Calculations on an In atom (bonded to 5 O; 3.38 Å from the defect) at an O vacancy (charge 0; the missing O was bonded to 1 In and 2 Ga; nearest metals Ga at 1.5 Å, In at 1.7 Å, Ga at 2.5 Å, Zn at 3.3 Å and In at 3.4 Å) in amorphous InGaZnO4 of low density (5.53 g/cm³) with r2SCAN meta-GGA (remark: such values missed their lab check, which had only other elements; a learned potential made the glass) yield a ¹¹⁵In nuclear quadrupole coupling constant (C_Q) of 303 MHz and a quadrupole asymmetry parameter η of 0.62.